Q: What does PET-OMat-S (machine-learned potential) give for MnFe3B4 [Pm] (-2% biaxial strain in the (001) plane)?
A: The ΔE vs. the undeformed cell is 9.145 meV per atom and the mean in-plane stress σ_∥ (positive = tensile) is -9.114 GPa.